With r2SCAN+rVV10, we obtain for C$_{2}$H$_{6}$ adsorbed on fluorinated β-Ga$_{2}$O$_{3}$(010) with 2.9 terminal and 8.7 bridging F per nm² (coverage 0.73 per nm², intact) (remark: the surface is metastable, as it has a lower form) a shortest adsorbate–surface H–Ga distance of 2.19 Å, a largest C-H bond length change upon adsorption of 0.017 Å and a largest change in C–C bond distance upon adsorption of -0.004 Å.

Calculations on the reaction tmeda* + O* → CH3N(CH3)CH2CHN(CH3)CH3* + OH* on Co(0001) (tmeda: tetramethylethylenediamine) with RPBE//rev-vdW-DF2 (remark: not checked against measurements) yield a ΔE of reaction with adsorbates at infinite separation of 0.25 eV.